Simulation summary

| Compound | Symmetry | Case | Functional | Mean atomic volume [Å3/atom] |
|---|---|---|---|---|
| Co$_2$Cu$_3$Al$_2$ | R3m, rhombohedral | -1% biaxial strain in the (0001) plane | PBEsol | 11.8 |